## 4H-SiC in P63mc, no. 186, Si-on-C antisite defect next to substitutional vanadium on the Si site, 4H polytype, charge -1, spin 1, on the quasi-cubic site of C and the quasi-cubic site of Si, about C3v symmetry, nucleus: Si with 4 C at 1.83 to 1.94 Å and 1 V at 2.64 Å, 2.64 Å from the atom with the most spin, mean of 3 alike
PBEsol on HSE06 geometries results
remark: the isotropic part lacks core polarization
isotropic ²⁹Si hyperfine coupling a: -12.6 MHz
axial ²⁹Si hyperfine coupling b (A∥ = a + 2b): -0.23 MHz